NiAs-type NiTe (P63/mmc, No. 194) by DFT (PBEsol) → (ρλ)_avg over directions 8.285 10⁻¹⁶ Ω m², ab-plane ρ × λ 9.665 10⁻¹⁶ Ω m², c-axis resistivity scaling figure of merit (ρ0λ) 6.444 10⁻¹⁶ Ω m², VRH Poisson's ratio 0.353, aggregate compressional wave velocity VP 4.419 km s⁻¹, transverse sound velocity vt of the polycrystalline aggregate 2.105 km s⁻¹
tetragonal AlCuAgZr (P4mm, No. 99) by DFT (PBEsol) → (ρλ)_avg over directions 10.25 10⁻¹⁶ Ω m², ab-plane ρ × λ 10.79 10⁻¹⁶ Ω m², c-axis resistivity scaling figure of merit (ρ0λ) 9.315 10⁻¹⁶ Ω m², VRH Poisson's ratio 0.346, aggregate compressional wave velocity VP 4.917 km s⁻¹, transverse sound velocity vt of the polycrystalline aggregate 2.383 km s⁻¹
hexagonal AgLiGe (P63/mmc, No. 194) by DFT (PBEsol) → (ρλ)_avg over directions 11.51 10⁻¹⁶ Ω m², ab-plane ρ × λ 13.40 10⁻¹⁶ Ω m², c-axis resistivity scaling figure of merit (ρ0λ) 8.965 10⁻¹⁶ Ω m², VRH Poisson's ratio 0.357, aggregate compressional wave velocity VP 3.921 km s⁻¹, transverse sound velocity vt of the polycrystalline aggregate 1.850 km s⁻¹
WAlN2 (P3m1) by DFT (PBEsol) → (ρλ)_avg over directions 11.83 10⁻¹⁶ Ω m², ab-plane ρ × λ 16.23 10⁻¹⁶ Ω m², c-axis resistivity scaling figure of merit (ρ0λ) 7.671 10⁻¹⁶ Ω m², VRH Poisson's ratio 0.321, aggregate compressional wave velocity VP 6.588 km s⁻¹, transverse sound velocity vt of the polycrystalline aggregate 3.385 km s⁻¹